{"compound": "ScF3(100) slab at its fivefold-coordinated site", "system": "ligand transfer F* + Al(CH3)3 → CH3* + AlF(CH3)2, which hands CH3 to a top Sc atom (originally bonded to 5 F), 1.62 nm² supercell", "method": "HSE06-D3(BJ)//r²SCAN+rVV10", "remark": "r2SCAN+rVV10 missed its lab check on barriers; a lower path may exist; no saddle was found", "reaction barrier with respect to the adsorbed reactant [eV]": 2.59}
{"compound": "(001) surface of monoclinic HfO2, hydroxylated with 7.6 bridging OH per nm²", "system": "reaction O-H* + O-Zr(NMe2)3* → (O)2Zr(NMe2)2* + HNMe2 (later ligand exchange; following O-H* + Zr(NMe2)4 → O-Zr(NMe2)3* + HNMe2; the grafted Zr is bonded to two O and one OH of the surface), cell area 1.06 nm²", "method": "rev-vdW-DF2//r²SCAN+rVV10", "remark": "r2SCAN+rVV10 missed its lab check on barriers", "E_a [eV]": 0.43, "backward activation energy from the adsorbed product complex [eV]": 1.16, "overall barrier E_b (biggest climb from any state to a downstream state, up to and including desorption) [eV]": 1.13}
{"compound": "α-quartz SiO2(0001) with 9.7 geminal silanols per nm²", "system": "etch step (*O)2Si(OH)2 + HCl(g) + H2O(g) → (*O)2SiCl(OH) + H2O(g) + H2O(g) (HCl replacing OH, with H2O as the proton's relay), 1.44 nm² cell", "method": "rev-vdW-DF2//r²SCAN+rVV10", "remark": "r2SCAN+rVV10 missed its lab check on barriers; a higher saddle may lie on the way; the saddle covers only a later part of the step", "reaction barrier with respect to the adsorbed reactant [eV]": 1.21, "energy of the transition state relative to the isolated reactants [eV]": 0.34, "largest cumulative energy rise from any state to a later one on the reaction and desorption pathway [eV]": 1.35}
{"compound": "otherwise clean (001) surface of GaAs in the β2(2×4) structure", "system": "reaction SiH3* → SiH2* + H* (decomposition of an adsorbed fragment; the group's H moves to a surface As atom that is three or more bonds from its site, and its Si atom bonds to a surface Ga atom that is two bonds from its site) at a threefold atom at the trench's edge and the dimer atom that it bears (Ga-SiH3 and As-H), 2.55 nm² supercell", "method": "HSE06-D3(BJ)//r²SCAN+rVV10", "remark": "r2SCAN+rVV10 missed its lab check on barriers", "E_a [eV]": 1.79, "reverse activation energy [eV]": 0.92}
{"compound": "bare hexagonal La2O3(0001)", "system": "ligand transfer O* + SOCl2 → O-SOCl* + Cl*, which hands Cl to a top La atom (originally bonded to 6 O), 1.20 nm² cell", "method": "RPBE//r²SCAN+rVV10", "remark": "not checked against measurements; a lower path may exist", "reaction barrier with respect to the adsorbed reactant [eV]": 0.11, "energy of the transition state relative to the isolated reactants [eV]": 0.15, "reverse activation energy [eV]": 1.27, "largest cumulative energy rise between any state and a later one on the reaction pathway [eV]": 0.15}
{"compound": "(OH + H)/Ge(100)-(2×1) (one pair on each dimer, every OH on the same side of the row)", "system": "etch step (*Ge)2(*GeH)Ge(OH) + HF(g) → (*Ge)(*GeH)GeF(OH) + *GeH (HF breaking the Ge-Ge back bond), reacting Ge with initial Ge–O 1.80 Å and Ge–Ge 2.44, 2.45, 2.52 Å, 2.44 Å bond cleaved, 1.28 nm² supercell", "method": "HSE06-D3(BJ)//r²SCAN+rVV10 with a ωB97M-V cluster correction", "remark": "r2SCAN+rVV10 missed its lab check on barriers", "reaction barrier measured from the adsorbed initial state [eV]": 2.01, "E(TS) − E(separated reactants) [eV]": 1.27, "reverse activation energy [eV]": 1.31}
{"compound": "SiC (4H polytype, (0001) surface, each top Si singly H-terminated)", "system": "etch step (*C)3Si• + C2F6(g) → (*C)3SiF + CF3(CF2)(g) (the dangling bond taking F from C2F6), cell area 0.98 nm²", "method": "HSE06-D3(BJ)//r²SCAN+rVV10", "remark": "this method missed its lab check on barriers; on the hexagonally stacked one of this polytype's two terraces; semilocal DFT tends to lower or remove radicals' barriers", "reaction barrier measured from the adsorbed initial state [eV]": 1.14, "E(TS) − E(separated reactants) [eV]": 0.94, "backward barrier from the surface-bound products [eV]": 2.41, "max(E_later − E_earlier) over all pairs of states on the reaction pathway, desorption included [eV]": 1.14}
{"compound": "H-terminated Si(111) (one H per surface Si atom)", "system": "etch step (*Si)2SiBr2 + HBr(g) → (*Si)SiBr3 + *SiH (HBr breaking the Si-Si back bond; once the site has reacted with 1 HBr), cell area 1.15 nm²", "method": "HSE06-D3(BJ)//r²SCAN+rVV10", "remark": "r2SCAN+rVV10 missed its lab check on barriers; other bonds change too", "reaction barrier measured from the adsorbed initial state [eV]": 2.01, "E(TS) − E(separated reactants) [eV]": 1.71, "reverse activation energy [eV]": 0.40, "overall forward barrier (maximum energy rise between any two states in reaction order) [eV]": 2.01}